DFT results

| compound | case | theory | remark | ΔE_ads for the molecularly adsorbed state (negative = stable) [eV] |
|---|---|---|---|---|
| methylated amorphous SiO₂ with 2.8 Si-CH₃/nm² and 1.4 OH/nm² (model of SiOCH) | AsH3 adsorbed, 1.45 nm² supercell | rev-vdW-DF2//r2SCAN+rVV10 | not checked against measurements; one patch of a glass that a learned potential made; the slab may have a lower form | -0.36 |